Calculated properties

pristine TiN(100), surface N atom (bonded to 5 Ti, and to Si of the adsorbate; 0.3 Å above the adsorbate-free surface's top heavy atom) beside the adsorbed product of the step SiMe3(NHSiMe3) → SiMe3* + NHSiMe3*, coverage 0.86 × 10¹⁴ cm⁻²
functional: RPBE ΔSCF on r2SCAN+rVV10 geometries
remark: its lab check passed, but had no case like this; the program warned about the relaxation's electronic state; the product may have lower forms
BE(N 1s) relative to the Fermi edge with single-line experimental calibration: 397.56 eV
XPS chemical shift of N 1s from the substrate component: 0.34 eV

interstitial Ir in amorphous Y2Si2O7, +3 charge state, Fermi level at the middle of the gap, averaged over supercells using the most stable site in each
functional: HSE06 on r2SCAN geometries
remark: not checked against measurements; a learned potential made the glass; the glass settled further in some cells
insertion energy relative to an isolated Ir atom: -2.51 eV

3C-SiC (F-43m), Rh on Si's site, 3C polytype, charge -1, spin 1, about Cs symmetry, nucleus: Si with 4 C at 1.87 to 1.90 Å, 3.08 Å from the atom with the most spin, mean of 2 alike
functional: r2SCAN on HSE06 geometries
remark: the ground state is unsure
net unpaired spin inside the atomic Voronoi polyhedron: 0.017 electrons

wurtzite AlN (P63mc), C on N's site next to C on N's site, charge +1, spin 1/2, about Cs symmetry, nucleus: Al with 2 N at 1.82 Å and 2 C at 1.87 to 1.97 Å, 1.87 Å from the atom with the most spin
functional: r2SCAN on HSE06 geometries
remark: this charge is never the stable one; the isotropic part lacks core polarization
isotropic hyperfine parameter a for ²⁷Al: -15.3 MHz
²⁷Al anisotropic hyperfine constant b (A∥ = a + 2b): -0.92 MHz